First-principles data

[r2SCAN with HSE06 band edges] ordered Ga0.75Al0.25P (space group P-43m), Re substituting for Al (Re(Al)), an ordered alloy, in the growth that favours it most, with chemical potentials relative to the elements of -0.13 eV for Re and -0.83 eV for Al (remark: not checked against measurements): formation energy with Fermi level in mid gap = 2.20 eV
[r2SCAN+rVV10 with PBEsol's Born charges and ε∞] BaO:Ca (rock salt, 4 Ca_Ba in 16 f.u.), one quasi-random cell, stress-free, space group P1, pseudocubic axes a ≤ b ≤ c, single domain at 0 K and fixed strain (remark: not checked against measurements; the cell is polar, so this may be a frozen ferroelectric's response): permittivity between fields of ±1 MV/cm (along a) = 56.6, polarization induced by 1 MV/cm (along a, in the stiffer sense) = 4.03 μC/cm², energy density stored at 1 MV/cm (along a, in the stiffer sense) = 1.91 J/cm³, polarization induced by 1 MV/cm (along a, in the softer sense) = 5.81 μC/cm², energy density stored at 1 MV/cm (along a, in the softer sense) = 3.06 J/cm³
[DD-RSH-CAM] Al8SbAs7 (space group F-43m), interstitial Cr, an ordered alloy (remark: a lower state may be missing; a charge may not be stable; this method missed its lab check on levels): zero phonon line (electron capture at charge +2) = 1.51 eV, relaxation energy (electron capture at charge +2) = 0.25 eV, emission peak if radiative (electron capture at charge +2) = 1.27 eV, emission width at 300 K (electron capture at charge +2) = 0.28 eV
[PBEsol ΔSCF on HSE06 geometries] amorphous SiO2 on an amorphous InGaZnO4 substrate (structural model 2), Si atom (bonded to 4 O at 1.59 to 1.68 Å; 2.8 Å from the defect's centre; 3.6 Å into the amorphous SiO2 from the interface) at an O vacancy (charge +2; 2.9 Å into the amorphous SiO2 from the interface) in a stack (remark: atoms' shifts narrowly missed their lab check; one small model of the interface; includes a wider rearrangement of the stack; atoms move off their sites; the frozen core made Si's shifts 12% too large in test molecules): core-level Si 2p binding-energy shift (relative to the mean line inside the amorphous SiO2 without the defect) = 0.89 eV, initial-state part of the Si 2p shift (relative to the mean line inside the amorphous SiO2 without the defect) = 1.09 eV, final-state (screening) part of the Si 2p shift (relative to the mean line inside the amorphous SiO2 without the defect) = -0.20 eV
[HSE06 on r2SCAN geometries] GaAs (space group F-43m), interstitial H atom at the As-type core of the Frank partial of vacancy character, Burgers vector 1/3⟨111⟩, line along ⟨110⟩, fault plane (111), lowest core structure found, one defect per 16.0 Å of line (remark: the same calculation in r2SCAN missed its lab check in Si; the clean core has a lower form, which was corrected for; includes the potential of a charged line, which depends on the cell): binding energy to the dislocation (positive if they attract, charge +1) = 1.46 eV, binding energy to the dislocation (positive if they attract, charge -1) = 1.65 eV
[hybrid DFT (HSE06)] ordered Hf0.5Zr0.5O2 (space group Pc), vacancy–Y complex (Va(O)–Y(Zr)), polar orthorhombic phase, Hf and Zr in alternate (001) planes, charge 0, spin 1/2, on the O site with 1 Hf and 2 Zr at a mean 2.11 Å, about C1 symmetry, nucleus: Hf with 6 O at 2.03 to 2.20 Å, with the most spin (remark: the isotropic part lacks core polarization): isotropic ¹⁷⁷Hf hyperfine coupling a = 134 MHz, axial ¹⁷⁷Hf hyperfine coupling b (A∥ = a + 2b) = 10.3 MHz
[DFT (r2SCAN)] ZnO:S (P6_3mc, N_S = 5.9×10²⁰ cm⁻³, substitutional on 1.39% of the O sublattice), periodic array of neutral dopants, at the undoped r2SCAN lattice, no spin-orbit coupling (remark: not checked against measurements): band velocity relative to the undoped band's (corrected for the array's band folding, conduction band, at the level that one electron per dopant would reach) = 1, spectral weight kept by the unfolded band (conduction band, at the level that one electron per dopant would reach) = 98 %, share of the band on S (conduction band, at the level that one electron per dopant would reach) = 0.8 %, share of the band on the replaced atom before doping (conduction band, at the level that one electron per dopant would reach) = 0.8 %
[PBE0-D3(BJ)//ωB97X-D3(BJ)] gas-phase ion-pair formation e⁻ + RuH(iPr-amd)(CO)2 → Ru(iPr-amd)(CO)2⁺ + H⁻ + e⁻, iPr-amd: N,N'-diisopropylacetamidinato (remark: not checked against measurements; a ground state's spin is unsure): thermochemical threshold energy at 0 K = 9.07 eV
[r2SCAN on HSE06 geometries] HfO2 (space group Pca21), Ta–Si complex (Ta(Hf)–Si(Hf)), charge -2, spin 1/2, about C1 symmetry, nucleus: Hf with 7 O at 2.03 to 2.25 Å, 3.48 Å from the atom with the most spin (remark: hardly checked against measurements for such a metal; the electron may be partly the host's own; the isotropic part lacks core polarization): isotropic ¹⁷⁷Hf hyperfine coupling a = 10.6 MHz, axial ¹⁷⁷Hf hyperfine coupling b (A∥ = a + 2b) = 0.33 MHz
[ωB97X-D3(BJ)] protolysis reaction In(CH3)3(g) + CH3CH(CH3)OH(g) → In(CH3CH(CH3)O)(CH3)2(g) + CH4(g): activation entropy at 298 K and 1 bar (from separated reactants, singlet path) = -183.0 J/(mol K), zero-point contribution to the activation enthalpy (from separated reactants, singlet path) = -5.5 kJ/mol
[rev-vdW-DF2] adsorbate-free Ni(111) surface, ordered monolayer of the sulfonic acid C6H6O3S (R-SO3H → RSO3* + ½ H2, R = phenyl), 4.81 molecules per nm², 2 per cell (remark: this kind of calculation missed its lab check): monolayer thickness (from the uncoated surface's top atom to the molecules', not counting H) = 7.0 Å
[CCSD(T)//ωB97X-D3(BJ)] gaseous LaPhCl2, name: dichloro(phenyl)lanthanum (remark: not checked against measurements): vertical ionization energy = 8.93 eV, adiabatic ionization energy (the cation is rearranged) = 7.53 eV, vertical electron affinity = 1.09 eV, adiabatic electron affinity (the anion is rearranged) = 1.23 eV, anion vertical detachment energy (the anion is rearranged) = 1.41 eV
[DFT (PBEsol)] Cu (space group Fm-3m), Si adatom on the (100) surface, unreconstructed, with the step along [011], on the vicinal (9 -1 1) surface with terraces 11.4 Å wide, one Si per 7.6 Å of step, with Si in the terrace's middle, bonded to 4 Cu of the terrace: height above the unrelaxed terrace = 1.37 Å, shortest Si-Cu distance = 2.29 Å
[PBEsol ΔSCF on r2SCAN geometries] GaN, Sn–B complex (Sn(Ga)–B(Ga)), charge +1, atom: B with 4 N at 1.63 to 1.69 Å, part of the defect (remark: such values missed their lab check, which had only other elements): core-level B 1s binding-energy shift (relative to B on Ga's site at charge 0) = 0.44 eV
[DD-PBE0 on HSE06 geometries] monoclinic ZrO2 (space group P21/c), Pt on Zr's site, charge +1, spin 1/2, about C1 symmetry: net spin on all the O atoms = 0.72 electrons, net spin on all the Pt atoms = 0.29 electrons, net spin on all the Zr atoms = -0.01 electrons
[DFT (PBEsol)] rock-salt MgO with 1 Ti for Mg and 2 Li for Mg in 16 formula units, lowest arrangement found, stress-free, space group I4/mmm, pseudocubic axes a ≤ b ≤ c, single domain at 0 K and fixed strain (remark: the same calculation in r2SCAN+rVV10 missed its lab check; r2SCAN+rVV10 misses the rise in permittivity seen in real (Be,Mg)O films): mean static permittivity = 13.7, static permittivity along a = 13.6, static permittivity along b = 13.7, static permittivity along c = 13.7